* orthorhombic Rh2Si (Pnma), mode I cleavage on (001), isotypic with Co2Si, axes chosen so that b < a < c: r²SCAN (remark: this method missed its lab check; r2SCAN probably overstates the clean faces' magnetism; leaves out plastic flow and lattice trapping) Griffith mode-I fracture toughness (lowest over the crack front's directions) 0.97 MPa m^0.5, Griffith mode-I fracture toughness (highest over the crack front's directions) 1.11 MPa m^0.5